Simulation summary

When single-layer SnSe contacted by Os (10-10) is calculated with r2SCAN+rVV10 (remark: the sheet didn't stay whole), the rigid work of separation is 3.30 J/m^2, the height of the monolayer above the substrate surface is 1.99 angstrom, the WF of the contact is 5.18 eV and the VL shift on addition of the two-dimensional layer is -0.837 eV.
We ran r2SCAN+rVV10 on Fm-3m ErAs(100) on Fm-3m NaBr(100) (remark: this method failed a lab check: work of separation) and found that its work of separation per unit area is 0.849 J/m^2.
When the La3Pt/a-HfO2 interface is calculated with r2SCAN with HSE06 band edges (remark: a learned potential made the glass; doubtful), the p-SBH is 4.57 eV.
When Pmmn Cu3Al(001) on Fm-3m LiCl(100) is calculated with r2SCAN+rVV10, the d_min (film–substrate) is 2.61 angstrom and the interfacial dipole energy is 0.685 eV.
We ran r2SCAN+rVV10 on Ir (111) (Fm-3m)/CoAl (111) (Pm-3m), coincidence cell 4 and found that its work of separation per unit area is 5.00 J/m^2, its d_min (film–substrate) is 2.39 angstrom and its contact potential difference Φ(Ir) − Φ(CoAl) is 1.14 eV.
When YOF (01-12) (R-3m)/Pr2O3 (0001) (P-3m1), coincidence cell 2 is calculated with r2SCAN+rVV10, the work of separation per unit area is 2.10 J/m^2, the d_min (film–substrate) is 2.32 angstrom and the interfacial dipole energy is 0.860 eV.
When Ca2GeHfO6 [P21/c] is calculated with DFT (r2SCAN), the ρ is 6.16 g/cm³, the energy above the convex hull of competing phases is 28 meV/atom and the E_coh per atom is 6.22 eV atom⁻¹.
We ran r2SCAN+rVV10 on Ti5Si3 (0001) (P63/mcm)/PdCoO2 (0001) (R-3m) and found that its work of separation per unit area is 5.73 J/m^2, its d_min (film–substrate) is 2.38 angstrom and its contact potential difference Φ(Ti5Si3) − Φ(PdCoO2) is -1.27 eV.
When Ti2AlC (0001) (P63/mmc)/MoO3 (100) (Pnma) is calculated with r2SCAN+rVV10, the d_min (film–substrate) is 1.95 angstrom and the interfacial dipole energy is -1.69 eV.
When ZrNbGa2Al4 [P4mm] is calculated with DFT (r2SCAN), the ρ is 5.44 g/cm³, the energy above the convex hull of competing phases is 67 meV/atom, the E_coh per atom is 4.47 eV atom⁻¹ and the N(EF) is 0.21 per eV per atom.
When In (001) (I4/mmm)/Li3Sb (100) (Fm-3m), coincidence cell 2 is calculated with r2SCAN+rVV10 (remark: this method failed a lab check: work of separation), the work of separation per unit area is 0.828 J/m^2.
We ran HSE06 with spin–orbit coupling on the ZnCdTe (Zn content 18.75%)–CdMgTe (Cd content 12.5%) heterointerface on Zn0.125Cd0.875Te(001) and found that its Ec(Cd0.125Mg0.875Te) - Ec(Zn0.1875Cd0.8125Te) is 0.763 eV, its Ev(Zn0.1875Cd0.8125Te) - Ev(Cd0.125Mg0.875Te) is 0.602 eV, its calculated band gap Eg of Zn0.1875Cd0.8125Te is 1.33 eV and its calculated band gap Eg of Cd0.125Mg0.875Te is 2.69 eV.
We ran r2SCAN+rVV10 on single-layer antimonene contacted by Cu (100) and found that its rigid work of separation is 1.27 J/m^2, its height of the monolayer above the substrate surface is 2.32 angstrom, its WF of the contact is 4.67 eV and its VL shift on addition of the two-dimensional layer is -0.403 eV.
We ran r2SCAN+rVV10 on Al (100) (Fm-3m)/MgGeAs2 (110) (I-42d) and found that its d_min (film–substrate) is 2.44 angstrom and its interfacial dipole energy is -0.178 eV.
When the W (110)–Ti-terminated Ti2AlC (0001) interface is calculated with r2SCAN+rVV10, the interface separation energy is 5.85 J/m^2, the metal–substrate work of adhesion Wa (not exceeding 2σ_metal) is 5.85 J/m^2, the equilibrium contact angle is 60.3 degrees and the interfacial spacing d is 2.34 angstrom.
We ran r2SCAN+rVV10 on In (101) (I4/mmm)/CuAlO2 (11-20) (R-3m), coincidence cell 3 and found that its d_min (film–substrate) is 2.44 angstrom and its interfacial dipole energy is 0.325 eV.
We ran r2SCAN+rVV10 with HSE06 band edges on P42/nmc HfO2(101) on I41/amd NbBO4(100) and found that its Ev(HfO2) - Ev(NbBO4) is -0.330 eV and its Ec(HfO2) - Ec(NbBO4) is 1.67 eV.
We ran r2SCAN+rVV10 with HSE06 band edges on Ba3Nb2O8 (01-15) (R-3m)/CrN (100) (Fm-3m) and found that its Ev(Ba3Nb2O8) - Ev(CrN) is -3.29 eV and its Ec(Ba3Nb2O8) - Ec(CrN) is 1.28 eV.
When HfO2 (111) (Fm-3m)/MnPS3 (001) (C2/m) is calculated with r2SCAN+rVV10 with HSE06 band edges, the Ev(HfO2) - Ev(MnPS3) is -0.805 eV and the Ec(HfO2) - Ec(MnPS3) is 1.64 eV.
We ran r2SCAN+rVV10 with HSE06 band edges on monolayer WSi2N4 on Au(100) (remark: this method failed a lab check: a barrier's change between two contacts, against spectra) and found that its n-SBH is 1.50 eV and its p-SBH is 1.20 eV.
When PbF2 (111) (Fm-3m)/Y3TaO7 (110) (C2221) is calculated with r2SCAN+rVV10, the work of separation per unit area is 1.34 J/m^2, the d_min (film–substrate) is 2.28 angstrom and the interfacial dipole energy is -0.167 eV.
We ran DFT (r2SCAN) on Ca2O12Pb2Ti3Zr [P4] and found that its net magnetic moment μ is 0.00 μ_B/atom.
We ran r2SCAN+rVV10 with HSE06 band edges on R-3c Al2O3(01-12) on C2/m MnPS3(001) and found that its Ev(Al2O3) - Ev(MnPS3) is -1.33 eV and its Ec(Al2O3) - Ec(MnPS3) is 3.88 eV.
We ran r2SCAN+rVV10 on MgO2H2 (0001) (P-3m1)/B6O (0001) (R-3m) and found that its work of separation per unit area is 0.278 J/m^2, its d_min (film–substrate) is 2.32 angstrom and its interfacial dipole energy is -0.777 eV.
We ran r2SCAN+rVV10 with HSE06 band edges on ZnS (110) (F-43m)/V2MoO8 (010) (Cmm2) and found that its Ev(ZnS) - Ev(V2MoO8) is 1.07 eV and its Ec(ZnS) - Ec(V2MoO8) is 2.53 eV.
We ran r2SCAN with HSE06 band edges on the HfRh/a-Al2O3 interface (remark: a learned potential made the glass; doubtful) and found that its p-SBH is 4.41 eV.
We ran r2SCAN+rVV10 with HSE06 band edges on NaF (100) (Fm-3m)/CaBr2 (110) (Pnnm), coincidence cell 2 and found that its Ev(NaF) - Ev(CaBr2) is -0.506 eV and its Ec(NaF) - Ec(CaBr2) is 2.44 eV.
When InPt4Sn [Pmc21] is calculated with DFT (r2SCAN), the ρ is 16.58 g/cm³, the E_coh per atom is 5.15 eV atom⁻¹ and the N(EF) is 0.31 per eV per atom.
When Cs2PtCl6 (110) (Fm-3m)/SrS2 (112) (I4/mcm) is calculated with r2SCAN+rVV10, the work of separation per unit area is 0.300 J/m^2, the d_min (film–substrate) is 2.95 angstrom and the interfacial dipole energy is 0.994 eV.
We ran r2SCAN+rVV10 with HSE06 band edges on P6/mmm YGa2(10-11) on Pnma SrSnO3(001) (remark: this method failed a lab check: a barrier's change between two metals on one substrate) and found that its n-SBH is 0.136 eV and its p-SBH is 3.44 eV.
When B5CoTa3(11-23) [P-62c] (non-spin-polarized) is calculated with DFT (r2SCAN), the surface energy σ is 3.15 J/m^2.
When Al2ScZr5 [P4/mmm] is calculated with DFT (r2SCAN) (remark: the magnetic order is undecided), the net magnetic moment μ is 0.07 μ_B/atom.